DFT results

When Al<sub>2</sub>GaZr (I4/mmm) is calculated with r²SCAN, the crystal density is 5.11 g/cm^3, the energy relative to the most stable decomposition products is 17 meV per atom, the cohesive energy of the solid is 4.45 eV per atom and the DOS at the Fermi level is 0.29 per eV per atom.
When ReScN<sub>3</sub> (Cmcm) is calculated with r²SCAN, the crystal density is 8.87 g/cm^3, the energy relative to the most stable decomposition products is 136 meV per atom, the cohesive energy of the solid is 5.96 eV per atom and the DOS at the Fermi level is 0.28 per eV per atom.
We ran r²SCAN on Nb<sub>8</sub>KO<sub>14</sub> (Pbam) and found that its crystal density is 5.88 g/cm^3, its energy relative to the most stable decomposition products is -13 meV per atom, its cohesive energy of the solid is 6.67 eV per atom and its DOS at the Fermi level is 0.14 per eV per atom.
When BiSr<sub>4</sub>LiTe<sub>3</sub> (P4/nmm) is calculated with r²SCAN+rVV10, the crystal density is 5.06 g/cm^3, the energy relative to the most stable decomposition products is 15 meV per atom and the cohesive energy of the solid is 3.83 eV per atom.
When Sn<sub>3</sub>Ge<sub>20</sub> (Pm-3n) is calculated with r²SCAN+rVV10, the crystal density is 4.79 g/cm^3, the energy relative to the most stable decomposition products is 80 meV per atom and the cohesive energy of the solid is 3.90 eV per atom.
When BaK<sub>2</sub> (P6<sub>3</sub>/mmc) is calculated with r²SCAN+rVV10, the crystal density is 1.67 g/cm^3, the cohesive energy of the solid is 1.31 eV per atom and the DOS at the Fermi level is 0.743 per eV per atom.
When AlMnB<sub>4</sub> (Pbam) is calculated with r²SCAN, the crystal density is 4.12 g/cm^3, the energy relative to the most stable decomposition products is 135 meV per atom, the cohesive energy of the solid is 5.34 eV per atom and the DOS at the Fermi level is 0.15 per eV per atom.
When BiPbKTeO<sub>6</sub> (P2<sub>1</sub>) is calculated with r²SCAN, the crystal density is 7.52 g/cm^3 and the cohesive energy of the solid is 3.89 eV per atom.
We ran r²SCAN on MgLaGe (P4/nmm) and found that its crystal density is 5.26 g/cm^3, its energy relative to the most stable decomposition products is 1 meV per atom, its cohesive energy of the solid is 3.89 eV per atom and its DOS at the Fermi level is 0.30 per eV per atom.
When Ca<sub>2</sub>SrO<sub>3</sub> (C2/m) is calculated with r²SCAN, the crystal density is 4.01 g/cm^3, the energy relative to the most stable decomposition products is 28 meV per atom and the cohesive energy of the solid is 5.52 eV per atom.
When LiCuFe4O8 (P43212) is calculated with r²SCAN+U, the crystal density is 4.90 g/cm^3 and the energy relative to the most stable decomposition products is 7 meV per atom.
When AlZnAsTe (P-42<sub>1</sub>m) is calculated with r²SCAN, the crystal density is 4.78 g/cm^3, the energy relative to the most stable decomposition products is 45 meV per atom and the cohesive energy of the solid is 3.10 eV per atom.
In experiments on Nd2 O4 Pd1 (I4/mmm), the density is 7.654 g/cm³ (X-ray density, X-ray powder diffraction). When Nd2 O4 Pd1 (Cmce, no. 64) is calculated with r²SCAN, the crystal density is 7.52 g/cm^3 and the energy relative to the most stable decomposition products is 20 meV per atom.
When Cu2WMoO8 (P-1, no. 2) is calculated with r²SCAN, the crystal density is 6.65 g/cm^3, the energy relative to the most stable decomposition products is 2 meV per atom and the cohesive energy of the solid is 5.40 eV per atom.
We ran r²SCAN+rVV10 on Zn<sub>3</sub>BaSe<sub>4</sub> (P3<sub>1</sub>21) and found that its crystal density is 5.29 g/cm^3, its energy relative to the most stable decomposition products is 44 meV per atom and its cohesive energy of the solid is 3.44 eV per atom.
We ran r²SCAN on Ta<sub>2</sub>Rb<sub>3</sub>As<sub>4</sub>O<sub>12</sub>I (P2<sub>1</sub>/c) and found that its crystal density is 4.75 g/cm^3 and its cohesive energy of the solid is 4.97 eV per atom.